Computed values

Within r2SCAN+U (on a learned potential's structures, which DFT didn't relax again where its forces were small, with any size correction from that potential's own relaxations), Ca1 Mn1 O8 P2 (C2/m) (remark: here with no correction for the supercell's size) is found to have a hydrogen interstitial migration energy along the most favorable pathway of 0.32 eV. Within r2SCAN (on a learned potential's structures, which DFT didn't relax again where its forces were small, with any size correction from that potential's own relaxations), Al1 La1 O6 Sr1 Ti1 (P4mm) (ion: H, by: interstitial, directions: 1) is found to have a hydrogen interstitial migration energy along the most favorable pathway of 0.23 eV. CaSiO3 (calcium metasilicate) (Cmcm) (ion: H, by: interstitial, directions: 1) was studied in r2SCAN (on a learned potential's structures, which DFT didn't relax again where its forces were small, with any size correction from that potential's own relaxations) (remark: here with no correction for the supercell's size), where its hydrogen interstitial migration energy along the most favorable pathway equals 0.22 eV. Ca1 Mn1 O2 (R-3m) (ion: H, by: interstitial, directions: 1) was studied in r2SCAN+U (on a learned potential's structures, which DFT didn't relax again where its forces were small, with any size correction from that potential's own relaxations), where its hydrogen interstitial migration energy along the most favorable pathway equals 0.48 eV.